Crystal	Case	Theory	Remark	Electric quadrupole interaction constant C_Q(⁶⁷Zn) [MHz]
amorphous InGaZnO4 (a-InGaZnO4)	Zn atom (bonded to 5 O; 3.85 Å from the defect) at interstitial H (charge -1; as H on metal; nearest metals Zn at 1.8 Å, In at 2.0 Å, Ga at 2.8 Å, Ga at 3.1 Å and In at 3.2 Å)	LAK on r²SCAN geometries	such values missed their lab check; a learned potential made the glass; usually not the lowest form at this charge	23.6